1. a-InGaZnO4, O atom (bonded to 2 In and 1 Ga; 2.79 Å from the defect) at an O vacancy holding one H (charge +1; as H on metal; the missing O was bonded to 1 In, 1 Ga and 1 Zn; nearest metals In at 1.9 Å, Ga at 2.3 Å, Zn at 2.4 Å, In at 2.8 Å and In at 3.4 Å): DFT (r2SCAN) (remark: such values missed their lab check; a learned potential made the glass) ¹⁷O NMR quadrupolar coupling parameter C_Q 3.06 MHz, electric field gradient asymmetry parameter 0.58
2. amorphous In-Ga-Zn-O (In:Ga:Zn = 2:2:1), O atom (of a hydroxyl; neighbours Zn at 2.07 Å (which has 4 O), In at 2.22 Å (5 O), In at 2.32 Å (6 O); H at 0.969 Å; 0.97 Å from the defect) at interstitial H (charge -1; as a hydroxyl; nearest metals Zn at 2.4 Å, Zn at 2.5 Å, In at 2.8 Å, In at 2.9 Å and In at 2.9 Å): LAK on r2SCAN geometries (remark: such values missed their lab check; a learned potential made the glass; metals trap two of the electrons, and in HSE06 such forms are almost never as stable as charge +1; includes a lasting rearrangement of the glass) ¹⁷O NMR quadrupolar coupling parameter C_Q -6.44 MHz, electric field gradient asymmetry parameter 0.12
3. amorphous In-Ga-Zn-O (In:Ga:Zn = 4:1:1), O atom (bonded to 2 Ga and 1 Zn; 2.39 Å from the defect) at interstitial H (charge -1; as a hydroxyl; nearest metals Zn at 2.5 Å, In at 2.8 Å, In at 2.8 Å, Ga at 3.0 Å and Ga at 3.1 Å): LAK on r2SCAN geometries (remark: such values missed their lab check; a learned potential made the glass; it may ionize in a larger cell; metals trap two of the electrons, and in HSE06 such forms are almost never as stable as charge +1; the sign means little, as η is near 1) ¹⁷O NMR quadrupolar coupling parameter C_Q 4.42 MHz
4. amorphous indium zinc oxide with an atomic In:Zn ratio of 1:2, O atom (neighbours Zn at 2.00 Å (which has 4 O), In at 2.05 Å (5 O), In at 2.10 Å (5 O); 2.54 Å from the defect) at an O vacancy holding one H (charge +1; as H on metal; the missing O was bonded to 2 In and 2 Zn; nearest metals Zn at 2.0 Å, Zn at 2.1 Å, In at 2.1 Å, In at 2.4 Å and Zn at 3.4 Å): DFT (r2SCAN) (remark: such values missed their lab check; a learned potential made the glass) ¹⁷O NMR quadrupolar coupling parameter C_Q 5.63 MHz, electric field gradient asymmetry parameter 0.55
5. a-In2O3, O atom (bonded to 4 In at 2.08 to 2.32 Å), pristine structure from quench run 4: DFT (r2SCAN) (remark: such values missed their lab check; a learned potential made the glass) ¹⁷O NMR quadrupolar coupling parameter C_Q -2.18 MHz, electric field gradient asymmetry parameter 0.40
6. amorphous In-Ga-Zn-O (In:Ga:Zn = 2:1:1), O atom (bonded to 2 In and 1 Ga at 1.96 to 2.11 Å), pristine structure from quench run 4: DFT (r2SCAN) (remark: such values missed their lab check; a learned potential made the glass; the sign means little, as η is near 1) ¹⁷O NMR quadrupolar coupling parameter C_Q -3.52 MHz, electric field gradient asymmetry parameter 0.91
7. amorphous indium zinc oxide with an atomic In:Zn ratio of 1:5, O atom (bonded to 4 Zn; 2.62 Å from the defect) at an O vacancy (charge +2; the missing O was bonded to 4 Zn; nearest metals Zn at 1.9 Å, Zn at 2.0 Å, Zn at 2.1 Å, Zn at 2.5 Å and Zn at 2.9 Å): DFT (r2SCAN) (remark: such values missed their lab check; a learned potential made the glass) ¹⁷O NMR quadrupolar coupling parameter C_Q -1.88 MHz, electric field gradient asymmetry parameter 0.85
8. amorphous gallium zinc oxide with an atomic Ga:Zn ratio of 2:1, O atom (of a hydroxyl; neighbours Ga at 1.95 Å (which has 5 O), Zn at 2.10 Å (4 O), Zn at 2.10 Å (5 O); H at 1.000 Å; 1.0 Å from the defect) at interstitial H (charge +1; as a hydroxyl; nearest metals Ga at 2.4 Å, Zn at 2.5 Å, Zn at 2.5 Å, Ga at 2.7 Å and Ga at 2.8 Å): HSE06 on r2SCAN geometries (remark: such values missed their lab check; a learned potential made the glass) ¹⁷O NMR quadrupolar coupling parameter C_Q -4.25 MHz, electric field gradient asymmetry parameter 0.68
9. amorphous In-Ga-Zn oxide (In:Ga:Zn = 5:1:3), O atom (bonded to 1 In, 2 Ga and 1 Zn; 2.84 Å from the defect) at an O vacancy holding one H (charge -1; as H on metal; the missing O was bonded to 1 Ga and 2 Zn; nearest metals Zn at 2.0 Å, Zn at 2.0 Å, Ga at 2.1 Å, In at 2.6 Å and Ga at 3.3 Å): LAK on r2SCAN geometries (remark: such values missed their lab check; a learned potential made the glass; metals trap two of the electrons, and in HSE06 such forms are almost never as stable as charge +1) ¹⁷O NMR quadrupolar coupling parameter C_Q 3.14 MHz
10. amorphous In-Ga-Zn-O (In:Ga:Zn = 3:1:2), O atom (bonded to 2 In and 1 Ga; 3.48 Å from the defect) at an O vacancy (charge 0; the missing O was bonded to 2 In and 2 Zn; nearest metals Zn at 1.7 Å, In at 2.0 Å, Zn at 2.3 Å, In at 2.5 Å and In at 3.2 Å): HSE06 on r2SCAN geometries (remark: such values missed their lab check; a learned potential made the glass; it may ionize in a larger cell) ¹⁷O NMR quadrupolar coupling parameter C_Q 5.75 MHz
11. amorphous In-Ga-Zn-O (In:Ga:Zn = 1:1:2), O atom (bonded to 4 Zn; 3.33 Å from the defect) at an O vacancy holding one H (charge -1; as H on metal; the missing O was bonded to 1 Ga and 2 Zn; nearest metals Zn at 1.6 Å, Zn at 1.9 Å, Ga at 2.0 Å, Zn at 2.9 Å and Ga at 3.3 Å): HSE06 on r2SCAN geometries (remark: such values missed their lab check; a learned potential made the glass; it may ionize in a larger cell; metals trap two of the electrons, and in HSE06 such forms are almost never as stable as charge +1) ¹⁷O NMR quadrupolar coupling parameter C_Q 1.16 MHz
12. amorphous In-Ga-Zn-O (In:Ga:Zn = 10:1:1), O atom (bonded to 3 In and 1 Zn; 3.20 Å from the defect) at interstitial H (charge -1; as a hydroxyl; nearest metals In at 2.6 Å, Zn at 2.6 Å, In at 2.7 Å, In at 2.8 Å and Zn at 2.9 Å): DFT (r2SCAN) (remark: such values missed their lab check; a learned potential made the glass; it may ionize in a larger cell; metals trap two of the electrons, and in HSE06 such forms are almost never as stable as charge +1) ¹⁷O NMR quadrupolar coupling parameter C_Q 3.24 MHz, electric field gradient asymmetry parameter 0.61
13. amorphous In-Ga-Zn oxide (In:Ga:Zn = 1:3:2), O atom (bonded to 2 In, 1 Ga and 1 Zn; to 1 In, 1 Ga and 1 Zn without the defect; 2.40 Å from the defect) at an O vacancy (charge 0; the missing O was bonded to 1 In and 3 Ga; nearest metals Ga at 1.4 Å, Ga at 1.5 Å, Ga at 2.4 Å, In at 2.4 Å and Ga at 3.2 Å): DFT (r2SCAN) (remark: such values missed their lab check; a learned potential made the glass) ¹⁷O NMR quadrupolar coupling parameter C_Q 1.00 MHz, electric field gradient asymmetry parameter 0.28
14. amorphous indium gallium oxide with an atomic In:Ga ratio of 1:5, O atom (bonded to 3 Ga at 1.78 to 1.99 Å), pristine structure from quench run 2: DFT (r2SCAN) (remark: such values missed their lab check; a learned potential made the glass) ¹⁷O NMR quadrupolar coupling parameter C_Q 5.87 MHz, electric field gradient asymmetry parameter 0.38
15. amorphous In-Ga-Zn oxide (In:Ga:Zn = 2:1:3), O atom (bonded to 2 In, 1 Ga and 1 Zn; 3.08 Å from the defect) at interstitial H (charge -1; as a hydroxyl; nearest metals Zn at 2.4 Å, Ga at 2.5 Å, In at 2.7 Å, In at 2.7 Å and In at 2.7 Å): HSE06 on r2SCAN geometries (remark: such values missed their lab check; a learned potential made the glass; metals trap two of the electrons, and in HSE06 such forms are almost never as stable as charge +1; includes a lasting rearrangement of the glass) ¹⁷O NMR quadrupolar coupling parameter C_Q -2.23 MHz
16. amorphous indium gallium oxide with an atomic In:Ga ratio of 3:1, O atom (bonded to 3 In and 1 Ga; to 2 In and 1 Ga without the defect; 3.63 Å from the defect) at interstitial H (charge +1; as a hydroxyl; nearest metals In at 2.5 Å, In at 2.7 Å, In at 2.7 Å, In at 2.9 Å and In at 3.0 Å): DFT (r2SCAN) (remark: such values missed their lab check; a learned potential made the glass; includes a lasting rearrangement of the glass) ¹⁷O NMR quadrupolar coupling parameter C_Q 4.18 MHz, electric field gradient asymmetry parameter 0.74